Computed values

We ran HSE06-D3(BJ)//r2SCAN+rVV10 on the etch step (*O)3Si(OH) + H2O(g) + NH3(g) → (*O)2Si(OH)2 + *OH + NH3(g) (H2O breaking the Si-O back bond, with NH3 as the proton's relay) on amorphous SiO₂ with a surface OH concentration of 4.1 × 10¹⁴ cm⁻² (at the Si atom initially coordinated to four O atoms at 1.59, 1.62, 1.64 and 1.65 Å, breaking the 1.62 Å bond, 1.45 nm² supercell) (remark: not checked against measurements; one patch of a glass that a learned potential made; one site of one small amorphous model; the surface is metastable, as it has a lower form) and found that its co-adsorption energy of both molecules before reaction (negative if bound) is -1.57 eV, its reaction energy (from the separated reactants to the separated products) is 0.22 eV, its reaction energy (from the separated reactants to the separated products, at the best site found) is -1.27 eV and its reaction energy (from the separated reactants to the adsorbed products, before desorption) is -0.59 eV.